dilithium oxide in #225, -1.5% (110) biaxial strain by PET-OMat-S (machine-learned potential) → lattice thermal conductivity (κxx + κyy + κzz)/3 at 300 K 22.20 W m⁻¹ K⁻¹, direction-averaged lattice contribution to the thermal conductivity at 300 K with every element isotopically pure 23.03 W m⁻¹ K⁻¹
AgBa2LiP2 in #187 by r2SCAN meta-GGA (remark: doubtful: two programs disagree under PBEsol) → lattice thermal conductivity (κxx + κyy + κzz)/3 at 300 K 2.562 W m⁻¹ K⁻¹, basal-plane (⊥ c) lattice thermal conductivity at T = 300 K 2.753 W m⁻¹ K⁻¹, κL,c(300 K) 2.181 W m⁻¹ K⁻¹, direction-averaged lattice contribution to the thermal conductivity at 300 K with every element isotopically pure 2.588 W m⁻¹ K⁻¹
rock-salt barium monotelluride by DFT (PBEsol) → lattice thermal conductivity (κxx + κyy + κzz)/3 at 300 K 7.979 W m⁻¹ K⁻¹, direction-averaged lattice contribution to the thermal conductivity at 300 K with every element isotopically pure 8.199 W m⁻¹ K⁻¹
8H-SiC in P63mc, +0.5% biaxial strain in the (0001) plane by PET-OMat-S (machine-learned potential) → lattice thermal conductivity (κxx + κyy + κzz)/3 at 300 K 288.7 W m⁻¹ K⁻¹, basal-plane (⊥ c) lattice thermal conductivity at T = 300 K 326.0 W m⁻¹ K⁻¹, κL,c(300 K) 214.3 W m⁻¹ K⁻¹, direction-averaged lattice contribution to the thermal conductivity at 300 K with every element isotopically pure 322.6 W m⁻¹ K⁻¹; vs lab value: SiC (6H, P63mc): thermal conductivity = 4.9 W/(cm K) (single crystal, in the basal plane, 300 K, n-type, N impurity 1e17 per cm3, longitudinal heat flow); unstrained SiC (4H, P63mc): thermal conductivity = 345 W/(m K) (single crystal, along c, 300 K, semi-insulating); unstrained SiC (phase not stated): thermal conductivity = 5 W/(cm K) (approximate)
GaAlN2 in #115, superlattice with a 2 + 2 repeat by r2SCAN meta-GGA → lattice thermal conductivity (κxx + κyy + κzz)/3 at 300 K 118.2 W m⁻¹ K⁻¹, basal-plane (⊥ c) lattice thermal conductivity at T = 300 K 135.5 W m⁻¹ K⁻¹, κL,c(300 K) 83.62 W m⁻¹ K⁻¹, direction-averaged lattice contribution to the thermal conductivity at 300 K with every element isotopically pure 127.8 W m⁻¹ K⁻¹
ZrO2 in P42/nmc by PET-MAD-S 1.6+D3(BJ) (machine-learned potential) → lattice thermal conductivity (κxx + κyy + κzz)/3 at 300 K 5.785 W m⁻¹ K⁻¹, basal-plane (⊥ c) lattice thermal conductivity at T = 300 K 6.596 W m⁻¹ K⁻¹, κL,c(300 K) 4.162 W m⁻¹ K⁻¹, direction-averaged lattice contribution to the thermal conductivity at 300 K with every element isotopically pure 5.809 W m⁻¹ K⁻¹; vs lab value: thermal conductivity = 2.5 W/(m K) (tetragonal, ceramic, 293 K, Y2O3-stabilised (Y-TZP)), thermal conductivity = 2.3 W/(m K) (TZP ceramic)
MgZnO2 in P-6m2 by PET-MAD-S 1.6 (machine-learned potential) → lattice thermal conductivity (κxx + κyy + κzz)/3 at 300 K 31.12 W m⁻¹ K⁻¹, basal-plane (⊥ c) lattice thermal conductivity at T = 300 K 24.92 W m⁻¹ K⁻¹, κL,c(300 K) 43.51 W m⁻¹ K⁻¹, direction-averaged lattice contribution to the thermal conductivity at 300 K with every element isotopically pure 32.50 W m⁻¹ K⁻¹
cubic diamond (carbon) by PET-OMat-S (machine-learned potential) → lattice thermal conductivity (κxx + κyy + κzz)/3 at 300 K 2237 W m⁻¹ K⁻¹, direction-averaged lattice contribution to the thermal conductivity at 300 K with every element isotopically pure 3180 W m⁻¹ K⁻¹; vs lab value: thermal conductivity = 2000 W/(m K) (diamond, type I)
TiGeO4 in #65, uniaxial strain ∥ [001]: -1.5% by PET-MAD-S 1.6 (machine-learned potential) → lattice thermal conductivity (κxx + κyy + κzz)/3 at 300 K 22.33 W m⁻¹ K⁻¹, direction-averaged lattice contribution to the thermal conductivity at 300 K with every element isotopically pure 22.76 W m⁻¹ K⁻¹
SnGeSi4 in #156, at a pressure of 2 GPa by PET-OMat-S (machine-learned potential) → lattice thermal conductivity (κxx + κyy + κzz)/3 at 300 K 36.61 W m⁻¹ K⁻¹, basal-plane (⊥ c) lattice thermal conductivity at T = 300 K 42.99 W m⁻¹ K⁻¹, κL,c(300 K) 23.85 W m⁻¹ K⁻¹, direction-averaged lattice contribution to the thermal conductivity at 300 K with every element isotopically pure 41.56 W m⁻¹ K⁻¹
InAl2N3 in I-4m2, -1.5% uniaxial strain along [110] by PET-MAD-S 1.6 (machine-learned potential) → lattice thermal conductivity (κxx + κyy + κzz)/3 at 300 K 100.1 W m⁻¹ K⁻¹, basal-plane (⊥ c) lattice thermal conductivity at T = 300 K 121.7 W m⁻¹ K⁻¹, direction-averaged lattice contribution to the thermal conductivity at 300 K with every element isotopically pure 100.8 W m⁻¹ K⁻¹
zinc-blende aluminum monophosphide, +3% (111) biaxial strain by PET-OMAD-S (machine-learned potential) → lattice thermal conductivity (κxx + κyy + κzz)/3 at 300 K 73.35 W m⁻¹ K⁻¹, basal-plane (⊥ c) lattice thermal conductivity at T = 300 K 72.16 W m⁻¹ K⁻¹, κL,c(300 K) 75.74 W m⁻¹ K⁻¹, direction-averaged lattice contribution to the thermal conductivity at 300 K with every element isotopically pure 73.35 W m⁻¹ K⁻¹; vs lab value: unstrained AlP (F-43m): thermal conductivity = 0.9 W/(cm K), or 90 W/(m K) (300 K); unstrained AlP (cubic, F-43m): thermal conductivity = 92 W/(m K); unstrained AlP (zincblende, F-43m): thermal conductivity = 90 W/(m K) (298 K)
ZnMg3O4 in #12, at a pressure of 4.5 GPa by PET-OMat-S (machine-learned potential) → lattice thermal conductivity (κxx + κyy + κzz)/3 at 300 K 13.72 W m⁻¹ K⁻¹, direction-averaged lattice contribution to the thermal conductivity at 300 K with every element isotopically pure 14.28 W m⁻¹ K⁻¹
B3N2P in #119, +0.75% (110) biaxial strain by DFT (PBEsol) (remark: doubtful) → lattice thermal conductivity (κxx + κyy + κzz)/3 at 300 K 176.2 W m⁻¹ K⁻¹, basal-plane (⊥ c) lattice thermal conductivity at T = 300 K 198.6 W m⁻¹ K⁻¹, direction-averaged lattice contribution to the thermal conductivity at 300 K with every element isotopically pure 192.8 W m⁻¹ K⁻¹
Ga4N2PAs in #121 by PET-OMAD-S (machine-learned potential) → lattice thermal conductivity (κxx + κyy + κzz)/3 at 300 K 24.09 W m⁻¹ K⁻¹, basal-plane (⊥ c) lattice thermal conductivity at T = 300 K 24.77 W m⁻¹ K⁻¹, κL,c(300 K) 22.71 W m⁻¹ K⁻¹, direction-averaged lattice contribution to the thermal conductivity at 300 K with every element isotopically pure 24.56 W m⁻¹ K⁻¹
AlInN2 in #166, +2.4% (0001) biaxial strain by r2SCAN meta-GGA (remark: doubtful) → lattice thermal conductivity (κxx + κyy + κzz)/3 at 300 K 7.738 W m⁻¹ K⁻¹, basal-plane (⊥ c) lattice thermal conductivity at T = 300 K 6.867 W m⁻¹ K⁻¹, κL,c(300 K) 9.481 W m⁻¹ K⁻¹, direction-averaged lattice contribution to the thermal conductivity at 300 K with every element isotopically pure 7.742 W m⁻¹ K⁻¹